Calculated properties

| compound | space group | functional | ΔE_mix vs. R-3m Ta2Fe3Ni and R-3m Ta2Mo3Ni [meV atom⁻¹] | Poisson's ratio (Hill) | longitudinal sound speed in the polycrystalline material [km s⁻¹] | transverse elastic wave velocity in the polycrystal [km s⁻¹] | Debye temperature from elastic constants [K] |
|---|---|---|---|---|---|---|---|
| Ta2Fe2MoNi | C2/m | PBEsol | 15.85 | 0.311 | 5.565 | 2.914 | 408.3 |